Simulation summary

formula, symmetry, system, theory, remark, result
hexagonal Ta3C2Si, "P63/mmc, #194", -, r2SCAN, -, mean density of states in a window of roughly ±0.4 eV centred on E_F 0.434 states/eV per atom
orthorhombic NiFe7B4, "Amm2, #38", 10 GPa, PBE, -, mean density of states in a window of roughly ±0.4 eV centred on E_F 0.782 states/eV per atom; spin polarization near E_F -13.17 %; largest on-site spin moment 1.919 μ_B
monoclinic Zr4Hf3N7, "C2/m, #12", biaxially strained by +3% in the (100) plane, LDA, -, mean density of states in a window of roughly ±0.4 eV centred on E_F 0.311 states/eV per atom; E(ε) − E(0) 31.45 meV atom⁻¹; average in-plane stress (tensile positive) 14.40 GPa
hexagonal Nb5TaN6, "P-62m, #189", -, PBEsol, -, mean density of states in a window of roughly ±0.4 eV centred on E_F 0.202 states/eV per atom
monoclinic Pt3PbS4Se4, "P2/m, #10", -, r²SCAN+rVV10, -, mean density of states in a window of roughly ±0.4 eV centred on E_F 0.189 states/eV per atom
CuMnRh2F12, P-1, -, PBE, not the ground state, mean density of states in a window of roughly ±0.4 eV centred on E_F 0.535 states/eV per atom; spin polarization near E_F 4.02 %; largest on-site spin moment 2.637 μ_B
monoclinic RuTaS4, "P21/c, #14", 10 GPa, PBE, -, mean density of states in a window of roughly ±0.4 eV centred on E_F 0.455 states/eV per atom
trigonal Si3C, "P3m1, #156", biaxially strained by +2.4% in the (0001) plane, WC, -, mean density of states in a window of roughly ±0.4 eV centred on E_F 0.153 states/eV per atom
NaCl-type mercuric sulfide, -, initial structure: R3m, LDA, -, mean density of states in a window of roughly ±0.4 eV centred on E_F 0.387 states/eV per atom
orthorhombic Cr3WO12, "Pmm2, #25", at the lattice parameters of WRe3O12, rVV10, -, mean density of states in a window of roughly ±0.4 eV centred on E_F 0.245 states/eV per atom; spin polarization near E_F -19.39 %; largest on-site spin moment 0.112 μ_B
monoclinic ordered TiSi0.625Ge0.375, "Cm, #8", -, PBE, -, mean density of states in a window of roughly ±0.4 eV centred on E_F 0.592 states/eV per atom
VCo2NiSi2, P21/m, +0.5% uniaxial strain along [001], PBEsol, -, "mean density of states in a window of roughly ±0.4 eV centred on E_F 0.872 states/eV per atom; E(ε) − E(0) 0.190 meV atom⁻¹; uniaxial stress (+ tensile, − compressive) 1.178 GPa"
W2GeSi3, Cmmm, at 2.5 GPa, PBEsol, -, mean density of states in a window of roughly ±0.4 eV centred on E_F 0.157 states/eV per atom
orthorhombic VTi2WO8, "C222, #21", uniaxial strain ε = +3.6% along [010], SCAN, -, mean density of states in a window of roughly ±0.4 eV centred on E_F 0.379 states/eV per atom; spin polarization near E_F 69.57 %; largest on-site spin moment 1.970 μ_B
monoclinic ordered Ta0.5Nb0.5O2, "P21/c, #14", -, r2SCAN, -, mean density of states in a window of roughly ±0.4 eV centred on E_F 0.393 states/eV per atom
hexagonal Pb3Pd8Si, "P-6m2, #187", 8 GPa, r2SCAN, -, mean density of states in a window of roughly ±0.4 eV centred on E_F 0.410 states/eV per atom
trigonal Sb4NBr, "P3m1, #156", -, PBE, -, mean density of states in a window of roughly ±0.4 eV centred on E_F 0.365 states/eV per atom
GaAl7As8, C2/m, -2.25% uniaxial strain along [100], PBEsol, -, "mean density of states in a window of roughly ±0.4 eV centred on E_F 0.220 states/eV per atom; E(ε) − E(0) 4.168 meV atom⁻¹; uniaxial stress (+ tensile, − compressive) -3.318 GPa"
orthorhombic Mo2WZrS8, "Pmm2, #25", uniaxial strain ε = +2% along [100], PBEsol, "doubtful: the average over energy may be far from the value at the Fermi level itself, and can even change the other way", mean density of states in a window of roughly ±0.4 eV centred on E_F 0.312 states/eV per atom
orthorhombic MnAg2F4, "Fmmm, #69", -, PBEsol, doubtful, mean density of states in a window of roughly ±0.4 eV centred on E_F 0.172 states/eV per atom
monoclinic silver(I) telluride, -, biaxially strained by +0.8% in the (010) plane, PBE, doubtful, mean density of states in a window of roughly ±0.4 eV centred on E_F 0.081 states/eV per atom
orthorhombic AuLaSrSi3, "Amm2, #38", -, LDA, doubtful, mean density of states in a window of roughly ±0.4 eV centred on E_F 0.445 states/eV per atom
monoclinic ordered GeS1.25Te0.75, "Pm, #6", -, optB88-vdW, -, mean density of states in a window of roughly ±0.4 eV centred on E_F 0.347 states/eV per atom
HfMo5N6, P-31m, -, LDA, -, mean density of states in a window of roughly ±0.4 eV centred on E_F 0.478 states/eV per atom
rhombohedral Ni3La, "R-3m, #166", biaxially strained by +0.5% in the (0001) plane, PBEsol, doubtful, mean density of states in a window of roughly ±0.4 eV centred on E_F 0.826 states/eV per atom
tetragonal Nb2PbBaO6, "P4/mmm, #123", "ordering with P4/mmm symmetry, 33% of pairs unlike", LDA, -, mean density of states in a window of roughly ±0.4 eV centred on E_F 0.289 states/eV per atom
orthorhombic SnRu2Sr3O9, "Cmmm, #65", "biaxially strained by +1.5% in the (001) plane, cell otherwise fixed", PBE, -, mean density of states in a window of roughly ±0.4 eV centred on E_F 0.320 states/eV per atom; spin polarization near E_F -23.61 %; largest on-site spin moment 1.454 μ_B; average in-plane stress (tensile positive) 5.277 GPa
Cu2OSe, P-6m2, at 6 GPa, PBE+D3(BJ), -, mean density of states in a window of roughly ±0.4 eV centred on E_F 0.493 states/eV per atom; spin polarization near E_F -14.43 %; largest on-site spin moment 0.161 μ_B
monoclinic Sn8Cu5Au3, "Pm, #6", uniaxial strain ε = +1% along [001], r2SCAN, -, mean density of states in a window of roughly ±0.4 eV centred on E_F 0.306 states/eV per atom
Ge2Si4C, Cm, "-3% biaxial strain in the (010) plane, other dimensions held", r2SCAN, -, mean density of states in a window of roughly ±0.4 eV centred on E_F 0.057 states/eV per atom
VCoSi, Pnma, -, LDA (VWN), -, mean density of states in a window of roughly ±0.4 eV centred on E_F 0.807 states/eV per atom
trigonal NbMo2TiS8, "P3m1, #156", -, vdW-DF-C09, -, mean density of states in a window of roughly ±0.4 eV centred on E_F 0.283 states/eV per atom